| crystal | symmetry | case | theory | remark | result |
|---|---|---|---|---|---|
| AlCpI2 adsorbed on Al/Cu-terminated θ-CuAl2(101) | - | - | rev-vdW-DF2 | - | d(Al_ads–Cu_surf), shortest 2.33 Å; shortest Al-Al bond length at the adsorbate/surface interface 3.12 Å; d(I_ads–Al_surf), shortest 2.76 Å; intramolecular Al–C bond length of the adsorbed species 2.09 Å; length of the longest C-C bond within the adsorbed species 1.46 Å; maximum Al–I bond distance in the adsorbate 2.85 Å |
| rock-salt Al0.67Sc0.33N co-doped with 4.17 at.% Mg and 4.17 at.% Si (cation basis) | - | 0 GPa, Al28Sc16Si2Mg2N48 quasirandom supercell, single configuration | r²SCAN+rVV10 | - | effective coordination number of Si 5.7; average first-shell bond length of Si 1.965 Å; effective coordination number of N 5.7; average first-shell bond length of N 2.090 Å |
| monoclinic HfO2(001) after amination, bearing bridging NH2 at 3.8 nm⁻² and bridging OH at 3.8 nm⁻² | - | band of the umbrella of CH3 bonded to Si (3 modes per cell) at the reacting site after the step N-H* + SiMe3(NMe2) → N-SiMe3* + HNMe2, slab model with a cell area of 1.1 nm² | PBEsol | not checked against measurements; the product may have lower forms | infrared intensity per cell for polarization perpendicular to the surface 14 km/mol |
| Hf0.5Zr0.5O2 (polar orthorhombic, No. 29) doped with Ba and W on 3.12% and 3.12% of the cation sites respectively | - | zero stress, single Hf15Zr15BaWO64 SQS cell, homogeneous polarization switching with polar and spacer layers interchanged | r2SCAN | the same calculation in r2SCAN+rVV10 missed its lab check; real films switch at far lower fields | intrinsic switching field from the maximum slope of the energy path, forward 8.3 MV/cm; Ec,int from the path's maximum slope, backward direction 7.6 MV/cm |
| gas-phase proton-transfer reaction Ta(CH3)3Cl2 + CH3OH → Ta(CH3O)(CH3)2Cl2 + CH4 | - | - | ωB97X-D3(BJ) | - | length of the reacting Ta–C bond in the first reactant 2.14 Å; Mayer bond order of the first reactant's reacting tantalum–carbon bond 1.10; Hirshfeld stockholder charge of the first reactant's tantalum atom 0.68 e; length of the hydrogen–oxygen bond that reacts in the second reactant 0.96 Å; H-O Mayer BO (reacting bond, reactant 2) 0.98 |
| SiH3–H bond-breaking step SiH4* → SiH3* + H* on Si-terminated NbSi2(10-12) with 7.8 CH3O nm⁻² preadsorbed | - | periodic surface cell of 1.53 square nanometres | harmonic transition-state theory on optB88-vdW//rev-vdW-DF2 | the same calculation in rev-vdW-DF2 missed its lab check on clean surfaces' barriers; the surface itself rearranges; the layer rearranges into a higher form than its reference, and a lower one may exist; no saddle was found on the path | 300 °C reverse rate constant per site at unit coverages, log10(k/s⁻¹) 9.5; decadic logarithm of the reactive sticking coefficient at 300 °C in the absence of blocking by the layer -8.1 |
| amorphous Ga-Zn oxide (Ga:Zn = 1:1) | - | Zn atom (bonded to 4 O; 3.19 Å from the defect) at an O vacancy (charge +2; the missing O was bonded to 1 Ga and 2 Zn; nearest metals Ga at 2.3 Å, Zn at 2.4 Å, Zn at 2.9 Å, Ga at 2.9 Å and Ga at 3.1 Å) | LAK on r²SCAN geometries | such values missed their lab check; a learned potential made the glass | C_Q(⁶⁷Zn) 10.9 MHz |
| Pd(111) with 1.0 Cl per nm² on its terrace | - | etch step *Pd + *Cl → PdCl(g) (the Pd is an adatom, and takes Cl from the terrace), 1.05 nm² cell | rev-vdW-DF2//r²SCAN+rVV10 | not checked against measurements; its electronic state is in doubt | ΔEr for forming the adsorbed products, before they desorb 0.02 eV; reaction energy to the adsorbed product in its lowest form found -0.12 eV |
| adlayer of tmeda on Al-terminated Ni2Al3(10-11) | - | 1.21 nm² cell, tmeda: tetramethylethylenediamine | rev-vdW-DF2 | not checked against measurements | adsorption energy per adsorbate averaged over the adlayer, 0.8 per square nanometre, negative if bound -1.65 eV; adsorption energy per adsorbate averaged over the adlayer, 1.7 per square nanometre, negative if bound -1.34 eV; adsorption energy per adsorbate averaged over the adlayer, 2.5 per square nanometre, negative if bound -1.13 eV |
| Si on Hf's site near the interface of amorphous HfO2 on amorphous InGaZn4O7 | - | 2.5 Å into the amorphous HfO2 from interface 1, at a site bonded to 7 O | HISS | one site in one model; a metastable level in HSE06; includes a wider rearrangement of the stack; not converged with the cell's size; the same calculation in HSE06 missed its lab check | +1/0 trap level above the valence band edge of amorphous InGaZn4O7 1.84 eV |
| a-InGaZnO (In:Ga:Zn = 1:4:1) | - | In atom (bonded to 5 O; 2.42 Å from the defect) at interstitial H (charge -1; as a hydroxyl; nearest metals In at 2.4 Å, Ga at 2.5 Å, Ga at 2.7 Å, In at 2.8 Å and In at 2.8 Å) | LAK on r²SCAN geometries | such values missed their lab check, which had only other elements; a learned potential made the glass; metals trap two of the electrons, and in HSE06 such forms are almost never as stable as charge +1; includes a lasting rearrangement of the glass | ¹¹⁵In NMR quadrupolar coupling parameter C_Q 231 MHz |
| 2H-MoSe2 (P63/mmc) with Hf on 4.17% of the Mo sites (6.7×10²⁰ cm⁻³) | - | bulk layered crystal, periodic array of neutral dopants, at the undoped r2SCAN+rVV10 lattice | r²SCAN on r²SCAN+rVV10 geometries | the same calculation in HSE06 missed its lab check | effect of spin-orbit interaction on the optical effective mass m*_opt (pure host, rigid bands, equal hole count) 1 % |
| reaction Rh(EtCp)(chd)* → Rh(EtCp)* + chd* on Rh(111) precovered with 5.7 NH per nm² | - | 1.57 nm² cell, chd: 1,3-cyclohexadiene | RPBE//rev-vdW-DF2 | the path may rise further; a lower path may have been missed; only an estimate, as no saddle converged | energy of the activated complex relative to the reactant in the gas phase 2.25 eV |
| cubic GaAs | - | As-on-Ga antisite defect complexed with Sn substituting for Ga, charge 0, spin 1/2, about Cs symmetry, nucleus: Ga with 4 As at 2.45 to 2.46 Å, 8.1 Å from the atom with the most spin, mean of 2 alike | PBEsol on HSE06 geometries | the isotropic part lacks core polarization | ⁶⁹Ga isotropic hyperfine coupling 64.2 MHz; anisotropic part (A∥ − a_iso)/2 of the ⁶⁹Ga hyperfine interaction 0.76 MHz |
| monolayer of NbOI2-structured TaOFCl with its F above and its Cl below | - | relaxed from a polar initial structure | LDA | not checked against measurements; it has no polar well | Ev vs. top-surface vacuum level -6.175 eV; conduction band minimum relative to the top vacuum level -5.797 eV |
| (-111) crystal plane of beta-phase ZrF4, as a surface | - | ligand transfer F* + SOCl2 → Cl* + SOFCl, which hands Cl to a top Zr atom (originally bonded to 6 F), in-plane supercell area: 1.80 nm2 | ωB97M-V//r²SCAN+rVV10 | not checked against measurements; includes a rearrangement after desorption | product desorption energy -0.34 eV |
| bare (-111)-oriented monoclinic ZrO2 surface | - | etch step Br2(g) → Br (on 1 O) + Br (on 1 Zr) (Br2 breaking its Br-Br bond), lateral cell size: 1.33 nm² | r²SCAN+rVV10 | - | highest occupied orbital energy of the initial slab on the absolute vacuum scale -6.88 eV; vacuum-referenced lowest unoccupied eigenvalue of the slab prior to the step -2.72 eV; difference in outward supercell dipole between the transition state and the starting surface (TS minus surface) -0.39 e Å |
| the gas-phase dissociative electron attachment e⁻ + CrO2(OH)(OtBu) → CrO2(OtBu)⁻ + OH | - | - | PBE0-D3(BJ)//ωB97X-D3(BJ) | not checked against measurements; the double hybrid and the other functionals disagree | Eth (thermochemical, 0 K) 0.71 eV |
| CO on NH2-functionalized α-cristobalite SiO2(101) (4.9 NH2 per nm²) | - | not dissociated, surface concentration 0.61E14 cm-2 | r²SCAN+rVV10 | not checked against measurements; the surface is metastable, as it has a lower form; at best metastable, as a reacted form is lower in r2SCAN+rVV10 | adsorption energy, negative when adsorption is favourable -0.20 eV |
| gaseous Si(GeH3)Cl3 | - | name: trichloro(germyl)silane | binary-encounter-Bethe (BEB) theory on G0W0 levels//ωB97X-D3(BJ) | this method missed its lab check | total electron-impact ionization cross section at the peak 17.6 Å² |
| reaction SiClN(C(CH3)(NCH3))(CH3)* → Me-amd* + SiCl* on Sc/Si-terminated ScSi(010) (axes c < a < b) | - | Me-amd: N,N'-dimethylacetamidinate | harmonic transition-state theory on optB88-vdW//rev-vdW-DF2 | the same calculation in rev-vdW-DF2 missed its lab check on barriers; a bond is so stretched that an adsorbate may be little more than its pieces; the barrier may be far too high, as the path may not begin at the reactant's lowest pose | 300 °C reverse rate constant per site at unit coverages, log10(k/s⁻¹) -2.8 |
| HfB2 | P6/mmm, no. 191 | Cl interstitial, Cl at its preferred site, with 2 B in its coordination shell | r2SCAN | - | Cl vibrational energy ħω (lowest of three modes, frozen host lattice) 60 meV; Cl vibrational energy ħω (middle of three modes, frozen host lattice) 67 meV; highest Cl vibrational frequency ħω in the rigid-lattice approximation 76 meV |
| Ru | P63/mmc | cleavage through a sheet of Pb on Ru sites in the (0001) plane, 3.95 Pb per nm² or 1 per 4 primitive cells of the plane, neutral cell, cut between atomic planes 2.13 Å apart | r2SCAN | r2SCAN probably overstates the clean faces' magnetism | cleavage stress σ at an opening of 0.25 Å (unrelaxed) 25.1 GPa; cleavage stress σ at an opening of 0.45 Å (unrelaxed) 29.2 GPa; cleavage stress σ at an opening of 0.52 Å (unrelaxed) 29.4 GPa; cleavage stress σ at an opening of 0.65 Å (unrelaxed) 28.7 GPa; cleavage stress σ at an opening of 0.9 Å (unrelaxed) 24.9 GPa; cleavage stress σ at an opening of 1.4 Å (unrelaxed) 15.2 GPa |
| holmium-doped ZrO2, antipolar orthorhombic phase (Pbca), 6.25% of cation sites doped, 1.56% of oxygen sites vacant as compensation | - | 0 GPa, Zr30Ho2O63 quasirandom supercell, single configuration | r2SCAN | not checked against measurements | shortest lattice parameter of the pseudocubic cell 5.062 Å; pseudocubic lattice parameter bpc, with apc ≤ bpc ≤ cpc 5.126 Å; longest pseudocubic axis 5.281 Å |